First-principles data

Task: estimate the HSE06 on r2SCAN geometries result for an O atom (bonded to 1 In, 1 Ga and 2 Zn; 2.72 Å from the defect) at interstitial H (charge +1; as a hydroxyl; nearest metals In at 2.6 Å, In at 2.7 Å, Zn at 2.8 Å, Zn at 3.0 Å and In at 3.1 Å) in amorphous InGaZnO4 of low density (5.53 g/cm³) (remark: such values missed their lab check; a learned potential made the glass; the sign means little, as η is near 1).
Answer: C_Q(¹⁷O) 1.66 MHz